r²SCAN gives Cr on BAs(110) an interface energy of 1.61 J/m².

r²SCAN+rVV10 predicts that Ni(111) on CdF2(111) (fluorite structure) has a spacing of 2.09 Å.

r²SCAN+rVV10 with HSE06 band edges gives I41/a CaWO4(112) on P63mc CdS(11-20) a valence offset (film less substrate) of -2.02 eV and a conduction offset (film less substrate) of 1.37 eV.

r²SCAN+rVV10 with HSE06 band edges predicts that the F-43m zinc selenide (111)A/P-3m1 Ge2As2Te5(0001) heterointerface has a valence offset (film less substrate) of -0.31 eV and a conduction offset (film less substrate) of 1.58 eV.

r²SCAN+rVV10 gives the AgMg(110)–gallium nitride (10−10) interface a spacing of 2.18 Å.

r²SCAN+rVV10 predicts that Pbcn divanadium carbide (010) on R-3m strontium cyanamide (11-20) has a shortest distance across of 1.99 Å and an interface dipole of 1.63 eV.

r²SCAN with HSE06 band edges predicts that VPt3 on CdTe(110) (remark: this method failed its lab check) has an electron barrier of 0.11 eV and a hole barrier of 1.13 eV.

HSE06 with spin–orbit coupling predicts that the AlGaN (31.25% Al)/gallium nitride interface grown on AlN(0001) has an electron barrier from the first layer into the second of -0.369 eV, a calculated first layer's gap of 3.965 eV and a calculated second layer's gap of 3.325 eV.

r²SCAN+rVV10 predicts that a vertical Sb2Te2Se/bismuth triiodide heterostructure of monolayers has a binding energy of 11.19 meV/Å², a spacing of 3.728 Å and an interface dipole of 0.008 eV.

r²SCAN+rVV10 gives I4/mmm indium(110) on P3_221 silica(01-11) a shortest distance across of 2.28 Å.

r²SCAN+rVV10 predicts that Pm-3m YZn(110) on I-43m lithium orthoniobate (110) (remark: this method failed a lab check: work of separation) has a work of separation of 1.23 J/m².

dielectric-dependent PBE0 gives the amorphous TiZrO4/4H-SiC insulator-semiconductor interface (remark: a learned potential made the glass) a calculated insulator gap of 5.036 eV.

r²SCAN+rVV10 predicts that Pm-3m YMg(100) on P4_32_12 silica(101) has a shortest distance across of 2.24 Å and an interface dipole of -0.98 eV.

r²SCAN+rVV10 predicts that Pnma lanthanum yttrium oxide (001) on R-3m boron subarsenide (10-11) has a work of separation of 1.94 J/m², a shortest distance across of 1.42 Å and an interface dipole of -2.80 eV.

r²SCAN+rVV10 with HSE06 band edges gives Pnma BiF3(101) on R-3m Ge4As2Te7(0001) a valence offset (film less substrate) of -4.62 eV.

r²SCAN predicts that crystalline NiW in contact with amorphous zirconia, with 7 O/nm² at the interface (remark: a learned potential made the glass) has a work function of the parted electrode of 5.425 eV and a unrelaxed work of separation of 2.504 J/m².